First-principles data

clean AlN(112̄0) surface, neutral C atom on N's site, 1.07 nm² cell
functional: r2SCAN+rVV10
mean length of the C atom's bonds to the host (in the top atomic layer): 1.93 Å
mean length of the C atom's bonds to the host (in the second atomic layer): 1.96 Å
mean length of the C atom's bonds to the host (in the third atomic layer): 1.96 Å
mean length of the C atom's bonds to the host (in the fourth atomic layer): 1.96 Å
mean length of the C atom's bonds to the host (in the fifth atomic layer): 1.96 Å

hydrogen-terminated Si(001)-2×1 surface, in-plane strain −1.5% (positive = tensile), neutral C atom on Si's site, 2.29 nm² cell
functional: r2SCAN+rVV10
average C–host bond length for C in the sixth atomic layer: 2.00 Å
mean length of the C atom's bonds to the host (in the ninth atomic layer): 2.00 Å

clean Si(001)-(2×1) capped with a single atomic layer of Sb, neutral C atom on Si's site, 2.36 nm² cell
functional: r2SCAN+rVV10
remark: includes a rearrangement of the surface
d_mean of the C–host bonds, C in the 2nd atomic layer: 2.10 Å

Cl-covered Ge(110), neutral C atom on Ge's site, 1.36 nm² cell
functional: r2SCAN+rVV10
remark: includes the strain of a crowded layer
avg. C-host bond length (top atomic layer): 2.04 Å
d_mean of the C–host bonds, C in the 2nd atomic layer: 2.06 Å
d_mean of the C–host bonds, C in the 3rd atomic layer: 2.08 Å
mean length of the C atom's bonds to the host (in the fourth atomic layer): 2.09 Å
average C–host bond length for C in the sixth atomic layer: 2.10 Å

clean Ga-adatom GaN(0001̄)-(2×2) surface, neutral C atom on N's site, 1.05 nm² cell
functional: r2SCAN+rVV10
remark: the polar slab has an unscreened field
mean length of the C atom's bonds to the host (in the top atomic layer (a site that bears an adatom)): 1.98 Å
mean length of the C atom's bonds to the host (in the top atomic layer (a threefold site)): 1.88 Å
d_mean of the C–host bonds, C in the 3rd atomic layer: 2.04 Å
mean length of the C atom's bonds to the host (in the fifth atomic layer): 1.98 Å

clean Si(001)-2×1, with its top layer of Ge, neutral C atom on Si's site, 2.36 nm² cell
functional: r2SCAN+rVV10
d_mean of the C–host bonds, C in the 2nd atomic layer: 2.02 Å
mean length of the C atom's bonds to the host (in the third atomic layer (between the dimer rows)): 2.00 Å
mean length of the C atom's bonds to the host (in the third atomic layer (under a dimer row)): 1.96 Å
mean length of the C atom's bonds to the host (in the fourth atomic layer (between the dimer rows)): 2.01 Å
mean length of the C atom's bonds to the host (in the fourth atomic layer (under a dimer row)): 1.98 Å
average C–host bond length for C in the sixth atomic layer: 2.01 Å